Within r2SCAN meta-GGA, an O atom (neighbours Ga at 1.81 Å (which has 4 O), Zn at 1.86 Å (3 O), Zn at 2.03 Å (4 O); 3.14 Å from the defect) at an O vacancy (charge 0; the missing O was bonded to 1 In, 1 Ga and 1 Zn; nearest metals In at 1.6 Å, Ga at 1.7 Å, Zn at 2.2 Å, Zn at 3.0 Å and Ga at 3.6 Å) in amorphous InGaZnO4 (remark: such values missed their lab check; a learned potential made the glass) is found to have an electric quadrupole coupling constant C_Q of the O-17 nucleus of 4.48 MHz and a quadrupolar asymmetry parameter ηQ of 0.64. An O atom (bonded to 2 Ga and 1 Zn; 3.60 Å from the defect) at interstitial H (charge -1; as a hydroxyl; nearest metals Ga at 2.4 Å, Ga at 2.5 Å, Ga at 2.5 Å, Ga at 2.7 Å and In at 3.3 Å) in amorphous indium gallium zinc oxide with an atomic ratio of In:Ga:Zn = 1:3:2 was studied in r2SCAN meta-GGA (remark: such values missed their lab check; a learned potential made the glass; it may ionize in a larger cell; metals trap two of the electrons, and in HSE06 such forms are almost never as stable as charge +1), where its electric quadrupole coupling constant C_Q of the O-17 nucleus equals 4.88 MHz and its quadrupolar asymmetry parameter ηQ equals 0.13. Within r2SCAN meta-GGA, an O atom (bonded to 1 Ga and 2 Zn at 1.83 to 1.96 Å) in amorphous indium gallium zinc oxide with an atomic ratio of In:Ga:Zn = 2:1:1 (non-defective cell, melt-quench realization 7) (remark: such values missed their lab check; a learned potential made the glass) is found to have an electric quadrupole coupling constant C_Q of the O-17 nucleus of 5.33 MHz and a quadrupolar asymmetry parameter ηQ of 0.36. Within r2SCAN meta-GGA, an O atom (bonded to 4 Zn; 2.74 Å from the defect) at an O vacancy (charge 0; the missing O was bonded to 1 In and 4 Zn; nearest metals Zn at 1.7 Å, Zn at 1.7 Å, In at 2.3 Å, Zn at 2.3 Å and Zn at 2.4 Å) in indium zinc oxide (amorphous, 1 In per 5 Zn) (remark: such values missed their lab check; a learned potential made the glass; it may ionize in a larger cell) is found to have an electric quadrupole coupling constant C_Q of the O-17 nucleus of 1.87 MHz and a quadrupolar asymmetry parameter ηQ of 0.87.